First-principles data

When Ta<sub>3</sub>Sc<sub>2</sub>C<sub>4</sub> (No. 12) is calculated with MACE-MPA-0 (machine-learned potential), the Voigt–Reuss–Hill shear modulus is 130.1 GPa, the Young's modulus (Voigt–Reuss–Hill average) is 321.3 GPa, the VRH Poisson's ratio is 0.235, the v<sub>L</sub> (polycrystal) is 6.176 km s⁻¹, the v<sub>t</sub> (polycrystal) is 3.634 km s⁻¹ and the elastic-constant Debye temperature T<sub>D</sub> is 513.2 K.
We ran PET-OMat-S (machine-learned potential) on CaNaP (No. 216) and found that its Voigt–Reuss–Hill shear modulus is 23.88 GPa, its Young's modulus (Voigt–Reuss–Hill average) is 58.97 GPa, its elastic modulus C<sub>11</sub> is 75.79 GPa, its elastic modulus C<sub>12</sub> is 17.64 GPa, its elastic modulus C<sub>44</sub> is 20.94 GPa and its VRH Poisson's ratio is 0.234.
We ran MACE-MPA-0 (machine-learned potential) on NiPtSi (No. 129) and found that its Voigt–Reuss–Hill shear modulus is 42.28 GPa, its Young's modulus (Voigt–Reuss–Hill average) is 118.5 GPa, its elastic modulus C<sub>11</sub> is 240.0 GPa, its elastic modulus C<sub>12</sub> is 186.3 GPa, its elastic modulus C<sub>13</sub> is 162.3 GPa and its elastic modulus C<sub>33</sub> is 312.7 GPa.
When Ga<sub>6</sub>Cu<sub>4</sub>Y (No. 187) is calculated with MACE-MPA-0 (machine-learned potential), the Voigt–Reuss–Hill shear modulus is 25.94 GPa, the Young's modulus (Voigt–Reuss–Hill average) is 70.56 GPa, the elastic modulus C<sub>11</sub> is 109.0 GPa, the elastic modulus C<sub>12</sub> is 74.19 GPa, the elastic modulus C<sub>13</sub> is 65.24 GPa and the elastic modulus C<sub>33</sub> is 130.4 GPa.
When MgCa<sub>5</sub>S<sub>6</sub> (No. 12) is calculated with SevenNet-l3i5 (machine-learned potential), the Voigt–Reuss–Hill shear modulus is 34.46 GPa, the Young's modulus (Voigt–Reuss–Hill average) is 86.27 GPa, the VRH Poisson's ratio is 0.252, the v<sub>L</sub> (polycrystal) is 6.360 km s⁻¹, the v<sub>t</sub> (polycrystal) is 3.663 km s⁻¹ and the elastic-constant Debye temperature T<sub>D</sub> is 429.1 K.
We ran PET-MAD-S 1.6 (machine-learned potential) on PtSnGe (No. 216) and found that its Voigt–Reuss–Hill shear modulus is 20.27 GPa, its Young's modulus (Voigt–Reuss–Hill average) is 56.66 GPa, its elastic modulus C<sub>11</sub> is 131.2 GPa, its elastic modulus C<sub>12</sub> is 72.90 GPa, its elastic modulus C<sub>44</sub> is 15.84 GPa and its VRH Poisson's ratio is 0.398.
When In3Ga4P7 (R3m) is calculated with GFN1-xTB (tight binding), the Voigt–Reuss–Hill shear modulus is 32.69 GPa, the Young's modulus (Voigt–Reuss–Hill average) is 85.01 GPa, the elastic modulus C<sub>11</sub> is 116.7 GPa, the elastic modulus C<sub>12</sub> is 47.42 GPa, the elastic modulus C<sub>13</sub> is 43.48 GPa and the elastic modulus C<sub>33</sub> is 137.7 GPa.
When CsKTl2Se4 (I422) is calculated with LDA, the Voigt–Reuss–Hill shear modulus is 12.84 GPa, the Young's modulus (Voigt–Reuss–Hill average) is 32.97 GPa, the ω<sub>max</sub>(Γ) of the simulation cell is 197.9 1/cm, the enthalpy of mixing ΔH<sub>mix</sub> from the I4/mcm end members KTlSe<sub>2</sub> and CsTlSe<sub>2</sub> is 14.47 meV atom⁻¹, the VRH Poisson's ratio is 0.284 and the v<sub>L</sub> (polycrystal) is 2.607 km s⁻¹.
When NiCoMo<sub>2</sub> (No. 139) is calculated with SevenNet-0 (machine-learned potential), the Voigt–Reuss–Hill shear modulus is 34.20 GPa, the Young's modulus (Voigt–Reuss–Hill average) is 98.39 GPa, the elastic modulus C<sub>11</sub> is 285.1 GPa, the elastic modulus C<sub>12</sub> is 281.0 GPa, the elastic modulus C<sub>13</sub> is 237.9 GPa and the elastic modulus C<sub>33</sub> is 317.9 GPa.
We ran SevenNet-l3i5+D3(BJ) (machine-learned potential) on GaAlAg<sub>2</sub>S<sub>4</sub> (No. 82) and found that its Voigt–Reuss–Hill shear modulus is 14.19 GPa, its Young's modulus (Voigt–Reuss–Hill average) is 39.87 GPa, its ω<sub>max</sub>(Γ) of the simulation cell is 429.2 1/cm, its enthalpy of mixing ΔH<sub>mix</sub> from the I-42d end members AgGaS<sub>2</sub> and AgAlS<sub>2</sub> is 0.734 meV atom⁻¹, its VRH Poisson's ratio is 0.405 and its v<sub>L</sub> (polycrystal) is 4.526 km s⁻¹.
When PtNi<sub>7</sub>Ba<sub>4</sub>P<sub>12</sub> (No. 2) is calculated with PET-OMat-S (machine-learned potential), the Voigt–Reuss–Hill shear modulus is 34.95 GPa, the Young's modulus (Voigt–Reuss–Hill average) is 91.10 GPa, the ω<sub>max</sub>(Γ) of the simulation cell is 435.3 1/cm, the enthalpy of mixing ΔH<sub>mix</sub> from the P21/c end members BaPt<sub>2</sub>P<sub>3</sub> and BaNi<sub>2</sub>P<sub>3</sub> is 0.045 meV atom⁻¹, the VRH Poisson's ratio is 0.303 and the v<sub>L</sub> (polycrystal) is 4.899 km s⁻¹.
When NbZrN<sub>2</sub> (No. 186) is calculated with PET-OMAD-S (machine-learned potential), the Voigt–Reuss–Hill shear modulus is 134.1 GPa, the Young's modulus (Voigt–Reuss–Hill average) is 345.6 GPa, the elastic modulus C<sub>11</sub> is 410.6 GPa, the elastic modulus C<sub>12</sub> is 150.0 GPa, the elastic modulus C<sub>13</sub> is 226.7 GPa and the elastic modulus C<sub>33</sub> is 450.0 GPa.
When La<sub>4</sub>CSe<sub>3</sub> (No. 13) is calculated with PET-OMat-S (machine-learned potential), the Voigt–Reuss–Hill shear modulus is 36.53 GPa, the Young's modulus (Voigt–Reuss–Hill average) is 93.20 GPa, the VRH Poisson's ratio is 0.276, the v<sub>L</sub> (polycrystal) is 4.355 km s⁻¹, the v<sub>t</sub> (polycrystal) is 2.423 km s⁻¹ and the elastic-constant Debye temperature T<sub>D</sub> is 268.3 K.
When NiInO<sub>3</sub> (No. 161) is calculated with PET-OMat-S (machine-learned potential), the Voigt–Reuss–Hill shear modulus is 53.16 GPa, the Young's modulus (Voigt–Reuss–Hill average) is 140.3 GPa, the elastic modulus C<sub>11</sub> is 227.4 GPa, the elastic modulus C<sub>12</sub> is 123.9 GPa, the elastic modulus C<sub>13</sub> is 81.51 GPa and the elastic modulus C<sub>33</sub> is 167.1 GPa.
When Zn6S5Te (C2) is calculated with Stillinger-Weber (force field), the Voigt–Reuss–Hill shear modulus is 29.06 GPa, the Young's modulus (Voigt–Reuss–Hill average) is 77.69 GPa, the VRH Poisson's ratio is 0.337, the v<sub>L</sub> (polycrystal) is 5.171 km s⁻¹, the v<sub>t</sub> (polycrystal) is 2.566 km s⁻¹ and the elastic-constant Debye temperature T<sub>D</sub> is 309.2 K.
When Ga<sub>4</sub>CoRh<sub>2</sub>La (No. 166) is calculated with SevenNet-0 (machine-learned potential), the Voigt–Reuss–Hill shear modulus is 28.50 GPa, the Young's modulus (Voigt–Reuss–Hill average) is 78.64 GPa, the elastic modulus C<sub>11</sub> is 178.8 GPa, the elastic modulus C<sub>12</sub> is 113.7 GPa, the elastic modulus C<sub>13</sub> is 74.91 GPa and the elastic modulus C<sub>33</sub> is 127.0 GPa.
When Rh<sub>4</sub>Mn<sub>4</sub>Zr<sub>3</sub>HfGe<sub>4</sub> (No. 215) is calculated with PBEsol, the Voigt–Reuss–Hill shear modulus is 83.02 GPa, the Young's modulus (Voigt–Reuss–Hill average) is 219.6 GPa, the ω<sub>max</sub>(Γ) of the simulation cell is 271.6 1/cm, the enthalpy of mixing ΔH<sub>mix</sub> from the F-43m end members ZrMnRhGe and HfMnRhGe is -0.360 meV atom⁻¹, the VRH Poisson's ratio is 0.323 and the v<sub>L</sub> (polycrystal) is 5.637 km s⁻¹.
We ran EAM (force field) on Al<sub>3</sub>PtTa<sub>2</sub> (No. 194) (remark: doubtful: it relaxed to a cell whose proportions differ from the given one's by over 8%) and found that its Voigt–Reuss–Hill shear modulus is 27.70 GPa, its Young's modulus (Voigt–Reuss–Hill average) is 77.74 GPa, its elastic modulus C<sub>11</sub> is 174.1 GPa, its elastic modulus C<sub>12</sub> is 113.5 GPa, its elastic modulus C<sub>13</sub> is 110.5 GPa and its elastic modulus C<sub>33</sub> is 190.6 GPa.
When CoRhZr<sub>2</sub> (No. 63) is calculated with MACE-MPA-0 (machine-learned potential), the Voigt–Reuss–Hill shear modulus is 38.34 GPa, the Young's modulus (Voigt–Reuss–Hill average) is 105.0 GPa, the ω<sub>max</sub>(Γ) of the simulation cell is 198.3 1/cm, the VRH Poisson's ratio is 0.369, the v<sub>L</sub> (polycrystal) is 4.764 km s⁻¹ and the v<sub>t</sub> (polycrystal) is 2.170 km s⁻¹.
We ran PET-OMat-S (machine-learned potential) on Fe<sub>4</sub>Cr<sub>3</sub>VTa<sub>8</sub> (No. 123) and found that its Voigt–Reuss–Hill shear modulus is 80.33 GPa, its Young's modulus (Voigt–Reuss–Hill average) is 214.3 GPa, its ω<sub>max</sub>(Γ) of the simulation cell is 314.3 1/cm, its enthalpy of mixing ΔH<sub>mix</sub> from the Pm-3m end members Ta<sub>2</sub>CrFe and Ta<sub>2</sub>VFe is 2.821 meV atom⁻¹, its VRH Poisson's ratio is 0.334 and its v<sub>L</sub> (polycrystal) is 4.918 km s⁻¹.
We ran PBEsol on Rb2ZnAsH (P21/m) and found that its Voigt–Reuss–Hill shear modulus is 10.60 GPa, its Young's modulus (Voigt–Reuss–Hill average) is 26.93 GPa, its VRH Poisson's ratio is 0.270, its v<sub>L</sub> (polycrystal) is 3.000 km s⁻¹ and its v<sub>t</sub> (polycrystal) is 1.683 km s⁻¹.
When Ga<sub>4</sub>BaO<sub>7</sub> (No. 176) is calculated with HSE06, the Voigt–Reuss–Hill shear modulus is 70.52 GPa, the Young's modulus (Voigt–Reuss–Hill average) is 182.7 GPa, the elastic modulus C<sub>11</sub> is 249.9 GPa, the elastic modulus C<sub>12</sub> is 120.0 GPa, the elastic modulus C<sub>13</sub> is 81.30 GPa and the elastic modulus C<sub>33</sub> is 274.6 GPa.
When PtCo<sub>2</sub>Fe (No. 119) is calculated with PET-OMat-S (machine-learned potential), the Voigt–Reuss–Hill shear modulus is 79.67 GPa, the Young's modulus (Voigt–Reuss–Hill average) is 201.9 GPa, the elastic modulus C<sub>11</sub> is 193.7 GPa, the elastic modulus C<sub>12</sub> is 114.9 GPa, the elastic modulus C<sub>13</sub> is 113.1 GPa and the elastic modulus C<sub>33</sub> is 235.9 GPa.
When Ag<sub>6</sub>Cu<sub>2</sub>Ti (No. 71) is calculated with PET-OMat-S (machine-learned potential), the Voigt–Reuss–Hill shear modulus is 23.22 GPa, the Young's modulus (Voigt–Reuss–Hill average) is 64.59 GPa, the ω<sub>max</sub>(Γ) of the simulation cell is 213.1 1/cm, the enthalpy of mixing ΔH<sub>mix</sub> from the I4/mmm end members TiCu<sub>8</sub> and TiAg<sub>8</sub> is 63.68 meV atom⁻¹, the VRH Poisson's ratio is 0.391 and the v<sub>L</sub> (polycrystal) is 3.748 km s⁻¹.